DFT results

- MnTiVSe2S2 in No. 8: r²SCAN + SOC Mn orbital moment for magnetization along [−0.06 0.04 1] 0.017 μ_B, Ti orbital moment for magnetization along [−0.06 0.04 1] -0.002 μ_B, V orbital moment for magnetization along [−0.06 0.04 1] -0.016 μ_B, Mn orbital moment for magnetization along [0.15 1 0.17] 0.011 μ_B, Ti orbital moment for magnetization along [0.15 1 0.17] 0.002 μ_B, V orbital moment for magnetization along [0.15 1 0.17] -0.014 μ_B
- ScMn2Pt9 intermetallic in No. 123: r²SCAN + SOC orbital moment per Sc atom (M ∥ c) 0.010 μ_B, orbital moment per Mn atom (M ∥ c) 0.022 μ_B, orbital moment of Sc for a-axis magnetisation 0.011 μ_B, orbital moment of Mn for a-axis magnetisation 0.022 μ_B